Calculated properties

According to HSE06, a (11-20)-oriented surface of NiAs-type chromium monotelluride in P63/mmc (4.0 Å slab) has a largest spin moment on one atom of 3.986 μB.
According to PBE, a (110)-oriented surface of L10 AuCu (8.0 Å slab) (remark: doubtful: it includes the strain energy of another functional's geometry) has a surface energy of 1.12 J/m².
At the PBE+D3(BJ) level, a sheet of skippenite (Bi2Se2Te) in R-3m (2 layers) shows a cleavage energy of 0.43 J/m².
At the PBE level, a film, in (111) orientation, of Ni3Pt (thickness ≈ 8 Å, Ge substituted for the outermost Pt) shows a density of states within about 0.2 eV of the Fermi level of 1.515 states/eV per atom, a spin polarisation near the Fermi level of -56.97 % and a largest spin moment on one atom of 0.547 μB.
At the r²SCAN level, a (001)-oriented surface of tetragonal tin(II) fluoride (8.2 Å slab) (remark: doubtful: it includes the strain energy of another functional's geometry) shows a surface energy of 0.05 J/m².
According to rev-vdW-DF2, a 2D form of PbSe2SnTe in R3m (1 monolayer) has a density of states within about 0.2 eV of the Fermi level of 0.443 states/eV per atom.
According to MACE-MPA-0 (machine-learned potential), a (100)-oriented surface of monoclinic cobalt monogermanide (17.1 Å slab) has a surface energy of 1.71 J/m².
At the LDA level, a (11-20)-oriented surface of BrPSbTl in R3m (4.0 Å slab) shows a calculated smallest direct gap of 1.148 eV.
At the LDA level, the (110) surface of FeCoB in Fmmm (3.5 Å film) (remark: doubtful: it includes the strain energy of another functional's geometry) shows a surface energy of 3.39 J/m².
According to PBE, a (0001)-oriented surface of alpha-quartz silicon dioxide in P3221 (9.1 Å slab) (remark: doubtful: it includes the strain energy of another functional's geometry) has a surface energy of 2.29 J/m². In the lab, SiO2 (quartz, P3121) shows a mean surface energy of 0.78 J/m² (powder).
At the PET-OMat-S (machine-learned potential) level, a (001)-oriented surface of CoMo2S4 in C2/m (5.4 Å slab) shows a surface energy of 1.52 J/m².
According to HSE06, a neutral hafnium monovacancy in a sheet of hafnium disulphide (HfS2) (cell size N_atoms = 36) (remark: doubtful: the step to a band edge, which was taken from another method's bands, may not hold here) has a work function of 6.67 eV.
According to r²SCAN, the (100) surface of Pt2Si in I4/mmm (9.8 Å film) (remark: doubtful: it includes the strain energy of another functional's geometry) has a surface energy of 1.63 J/m².
At the rVV10 level, a neutral sulfur monovacancy (site 2 of 3) in Mo2S3Te in P3m1 (cell size N_atoms = 24) shows a calculated gap between filled and empty levels of 0.000 eV.
At the PET-OMAD-S (machine-learned potential) level, HfN3Ti2 in Immm shows a formation energy of -1.94 eV per atom.
According to GFN1-xTB (tight binding), substitutional aluminum on the silicon site (next to 4 C) in CGeSi2 in R3m (1 out of 16) has a density of states within about 0.4 eV of the Fermi level of 0.127 states/eV per atom.